Calculated properties

| Crystal | Symmetry | System | Functional | Remark | Result |
|---|---|---|---|---|---|
| Mg2HfO4 | C2/m | Mg on Hf's site | DD-RSH-CAM | further charges may be stable | transition level above valence band (0/-1) 2.68 eV; transition level below conduction band (0/-1) 4.75 eV; transition level above valence band (-1/-2) 2.77 eV; transition level below conduction band (-1/-2) 4.66 eV |
| In6Bi | R-3 | (10-10) surface, ending in In over In and In | r2SCAN | - | surface energy 0.4 J/m² |
| hexagonal Sc-Fe-Sn compound ScFe<sub>6</sub>Sn<sub>6</sub> | P6/mmm, #191 | (10-10) surface plane, outermost layer 2 Sn, subsurface 4 Fe and, on the other side, outermost layer ScFe<sub>2</sub>Sn<sub>2</sub>, subsurface 2 Sn | r2SCAN | - | mean surface energy 1.08 J/m²; mean tensile surface stress averaged over directions 1.0 N/m |
| monoclinic Li<sub>2</sub>In<sub>2</sub>SiSe<sub>6</sub> | Cc, #9 | small electron polaron | r2SCAN+rVV10 | no self-trapped carrier was found | trapping energy 0.00 eV |